Simulation summary

Ti2V2Zn (space group I4/mmm) by DFT-r2SCAN -> real permittivity ε′ at 633 nm 5.0, Im(ε) at 633 nm 22
GaRu3Y3 (space group #63) by DFT-r2SCAN -> real permittivity ε′ at 633 nm -1.2, Im(ε) at 633 nm 24
Zn2Ag4Mg (space group #139) by DFT-r2SCAN -> real permittivity ε′ at 633 nm -25, Im(ε) at 633 nm 17
Pd3CaP2 (space group #12) by DFT-r2SCAN -> real permittivity ε′ at 633 nm -6.2, Im(ε) at 633 nm 9.9
CaNi3AgB (space group P6/mmm) by DFT-r2SCAN -> real permittivity ε′ at 633 nm -1.3, Im(ε) at 633 nm 19
Ni4LaCa (space group #216) by DFT-r2SCAN -> real permittivity ε′ at 633 nm -3.1, Im(ε) at 633 nm 18
Al5MnZr (space group #123) by DFT-r2SCAN -> real permittivity ε′ at 633 nm -2.1, Im(ε) at 633 nm 23
Th3CmO8 (space group #166) by DFT-r2SCAN -> real permittivity ε′ at 633 nm 4.5, Im(ε) at 633 nm 1.2
NbFe4B2 (space group Cmmm) by DFT-r2SCAN -> real permittivity ε′ at 633 nm -4.2, Im(ε) at 633 nm 22
SnGa2Sb (space group #122) by r2SCAN+rVV10 -> real permittivity ε′ at 633 nm 4.9, Im(ε) at 633 nm 6.9
Sn4Zn3AuBa2 (space group #115) by DFT-r2SCAN -> real permittivity ε′ at 633 nm 2.6, Im(ε) at 633 nm 21
BaPt3Ga2 (space group P6/mmm) by DFT-r2SCAN -> real permittivity ε′ at 633 nm -9.7, Im(ε) at 633 nm 14
Al8CoY2 (space group #123) by DFT-r2SCAN -> real permittivity ε′ at 633 nm 6.1, Im(ε) at 633 nm 25
In3Cu2Y3 (space group #189) by DFT-r2SCAN -> real permittivity ε′ at 633 nm -6.7, Im(ε) at 633 nm 16
ZnPtMnCr (space group #216) by DFT-r2SCAN -> real permittivity ε′ at 633 nm 3.9, Im(ε) at 633 nm 16
CoTaSi (space group #62) by DFT-r2SCAN -> real permittivity ε′ at 633 nm 7.8, Im(ε) at 633 nm 24
InSc6P2S3 (space group #12) by DFT-r2SCAN -> real permittivity ε′ at 633 nm 0.32, Im(ε) at 633 nm 12
Pt3Bi2 (space group Ibam) by DFT-r2SCAN -> real permittivity ε′ at 633 nm -4.0, Im(ε) at 633 nm 19
PdTe2 (space group #36) by r2SCAN+rVV10 -> real permittivity ε′ at 633 nm -10, Im(ε) at 633 nm 31
Sc3Zn4Ge4 (space group C2/m) by DFT-r2SCAN -> real permittivity ε′ at 633 nm 4.0, Im(ε) at 633 nm 21
CuZn (space group Pnma) by DFT-r2SCAN -> real permittivity ε′ at 633 nm -18, Im(ε) at 633 nm 4.9
PdZnAl3 (space group Cmce) by DFT-r2SCAN -> real permittivity ε′ at 633 nm -18, Im(ε) at 633 nm 46
Ag2HgGeTe2Se2 (space group Fmm2) by r2SCAN+rVV10 -> real permittivity ε′ at 633 nm 7.5, Im(ε) at 633 nm 7.9
GaCdRh2 (space group #123) by DFT-r2SCAN -> real permittivity ε′ at 633 nm -0.85, Im(ε) at 633 nm 19